compound, system, theory, remark, result
α-cristobalite SiO₂(101) surface with 4.9 NH₂/nm², "band of the Si-N stretch of NH2 bonded to Hf and Si (one mode per cell) at the reacting site after the step N-H* + Hf(NEtMe)4 → N-Hf(NEtMe)3* + HNEtMe, 1.6 nm² cell", r2SCAN+rVV10, one of several forms of this termination; the product may have lower forms, average interatomic distance in the bonds that stretch 1.756 angstrom; Cartesian force constant of the bonded pair projected onto the bond axis 16.0 eV/Å²
amorphous InGaZnO4 with 6.9 OH per nm², "band of the O-H stretch of hydrogen-bonded OH bonded to Ga (one mode per cell) at the reacting site before the step O-HfCl3* + H2O → O-HfCl2(OH)* + HCl (earlier: HfCl4 binds at O-H and loses Cl as HCl), 1.2 nm² cell", GGA-PBEsol, "one small patch, and a learned potential made the glass; other bonds also changed, which the equation doesn't show", average interatomic distance in the bonds that stretch 0.988 angstrom